Computed values

| formula | symmetry | system | method | remark | result |
|---|---|---|---|---|---|
| In4B4As3Sb5 | Pmm2 | -0.75% uniaxial strain along [100] | r2SCAN | - | longest Sb–neighbour distance in the first coordination sphere 2.360 Å; strain averaged over the two transverse directions 0.226 % |
| Al₄SbPAs₂ | #6 | biaxially strained by -1% in the (001) plane | PBEsol | - | longest Sb–neighbour distance in the first coordination sphere 2.610 Å; ε⊥ (normal to the (001) plane) 0.561 % |
| Ga₄P₂AsSb | #38 | - | r2SCAN | - | longest Sb–neighbour distance in the first coordination sphere 2.574 Å |
| AgSbS₂ (silver antimony sulfide) | #47 | biaxially strained by +2.4% in the (001) plane | PBEsol | - | longest Sb–neighbour distance in the first coordination sphere 2.701 Å; ε⊥ (normal to the (001) plane) -1.758 % |
| Ga₄Sb₃As | #8 | biaxially strained by +1% in the (001) plane | PBE | - | longest Sb–neighbour distance in the first coordination sphere 2.718 Å; ε⊥ (normal to the (001) plane) -0.711 % |
| Bi₃SbTe₆ | #6 | uniaxial strain ∥ [100]: -1.2% | r2SCAN+D3(BJ) | - | longest Sb–neighbour distance in the first coordination sphere 3.238 Å; strain averaged over the two transverse directions 0.409 % |
| LaSb2 | Cmce | +1.2% biaxial strain in the (001) plane | PBEsol | - | longest Sb–neighbour distance in the first coordination sphere 3.446 Å; ε⊥ (normal to the (001) plane) -1.564 % |
| Ga₂AlSb₃ | #12 | biaxially strained by +1% in the (001) plane | r2SCAN | - | longest Sb–neighbour distance in the first coordination sphere 3.201 Å; ε⊥ (normal to the (001) plane) -0.673 % |
| costibite cobalt antimony sulfide | - | biaxially strained by -2% in the (100) plane | PBEsol | - | longest Sb–neighbour distance in the first coordination sphere 2.524 Å; ε⊥ (normal to the (100) plane) 1.551 % |
| InSb (indium antimonide) | #59 | biaxially strained by -0.5% in the (100) plane | PBE | - | longest Sb–neighbour distance in the first coordination sphere 3.112 Å; ε⊥ (normal to the (100) plane) 0.671 % |
| Au4SnSb | R3 | - | r2SCAN | doubtful | longest Sb–neighbour distance in the first coordination sphere 3.607 Å |
| CuSb4AlTe8 | C2/m | -1% uniaxial strain along [010] | rev-vdW-DF2 | - | longest Sb–neighbour distance in the first coordination sphere 3.319 Å; strain averaged over the two transverse directions 0.317 % |
| InGaPSb | #25 | biaxially strained by +1.2% in the (100) plane | PBEsol | - | longest Sb–neighbour distance in the first coordination sphere 2.773 Å; ε⊥ (normal to the (100) plane) -0.740 % |
| As₃Sb | #6 | uniaxial strain ∥ [001]: +1.6% | PBEsol | - | longest Sb–neighbour distance in the first coordination sphere 3.101 Å; strain averaged over the two transverse directions -0.081 % |
| K2CuSb | Cmcm | +1% biaxial strain in the (001) plane | r2SCAN | - | longest Sb–neighbour distance in the first coordination sphere 2.504 Å; ε⊥ (normal to the (001) plane) -0.897 % |
| InGaAsSb | Pmm2 | -1.2% uniaxial strain along [100] | PBE | - | longest Sb–neighbour distance in the first coordination sphere 2.813 Å; strain averaged over the two transverse directions 0.281 % |
| Ga6AlSb7 | Imm2 | +1% biaxial strain in the (001) plane | r2SCAN | - | longest Sb–neighbour distance in the first coordination sphere 2.685 Å; ε⊥ (normal to the (001) plane) -0.878 % |
| AgCu₅Sb₂ | #38 | biaxially strained by -2% in the (001) plane | PBE | - | longest Sb–neighbour distance in the first coordination sphere 3.363 Å; ε⊥ (normal to the (001) plane) 3.403 % |
| InGaNSb | #26 | uniaxial strain ∥ [001]: -2% | r2SCAN | - | longest Sb–neighbour distance in the first coordination sphere 2.893 Å; strain averaged over the two transverse directions 0.684 % |
| Sb4SeTe5 | Cm | at 1 GPa | r2SCAN+D3(BJ) | - | longest Sb–neighbour distance in the first coordination sphere 3.293 Å; volume change -4.459 % |
| Al₃AsSb₂ | #44 | biaxially strained by +2.4% in the (001) plane | LDA | - | longest Sb–neighbour distance in the first coordination sphere 2.678 Å; ε⊥ (normal to the (001) plane) -2.549 % |
| Ge₂Sb₂SeTe₄ | #8 | biaxially strained by +0.8% in the (001) plane | PBEsol | - | longest Sb–neighbour distance in the first coordination sphere 3.141 Å; ε⊥ (normal to the (001) plane) -0.335 % |
| BaCaSb₄ | #6 | biaxially strained by -1% in the (100) plane | PBEsol | - | longest Sb–neighbour distance in the first coordination sphere 3.602 Å; ε⊥ (normal to the (100) plane) 0.984 % |
| Ga₄AlAs₄Sb | #44 | uniaxial strain ∥ [001]: -3.6% | PBE | - | longest Sb–neighbour distance in the first coordination sphere 2.618 Å; strain averaged over the two transverse directions 1.159 % |
| Ni₃Sn₂Sb₂ | #12 | uniaxial strain ∥ [001]: +0.5% | PBE | - | longest Sb–neighbour distance in the first coordination sphere 2.758 Å; strain averaged over the two transverse directions -0.158 % |
| In₄PSb₃ | #25 | uniaxial strain ∥ [001]: +1.2% | PBEsol | - | longest Sb–neighbour distance in the first coordination sphere 2.847 Å; strain averaged over the two transverse directions -0.420 % |
| SbAs₇ | #6 | biaxially strained by +1% in the (100) plane | PBE+D3(BJ) | - | longest Sb–neighbour distance in the first coordination sphere 2.696 Å; ε⊥ (normal to the (100) plane) -0.893 % |
| In₃GaAsSb₃ | #25 | uniaxial strain ∥ [010]: +1.6% | PBEsol | - | longest Sb–neighbour distance in the first coordination sphere 2.804 Å; strain averaged over the two transverse directions -0.483 % |
| Co₂InSb | #12 | biaxially strained by -4.5% in the (100) plane | PBEsol | - | longest Sb–neighbour distance in the first coordination sphere 2.589 Å; ε⊥ (normal to the (100) plane) 5.050 % |
| SnGeSb4Te8 | C2/m | -1% biaxial strain in the (100) plane | rev-vdW-DF2 | - | longest Sb–neighbour distance in the first coordination sphere 3.224 Å; ε⊥ (normal to the (100) plane) 1.124 % |
| Sb₂WO₆ | #41 | biaxially strained by +2% in the (010) plane | PBEsol | - | longest Sb–neighbour distance in the first coordination sphere 2.453 Å; ε⊥ (normal to the (010) plane) -2.905 % |
| BiSbSe₃ | #9 | biaxially strained by -2% in the (100) plane | PBE | - | longest Sb–neighbour distance in the first coordination sphere 2.738 Å; ε⊥ (normal to the (100) plane) 2.215 % |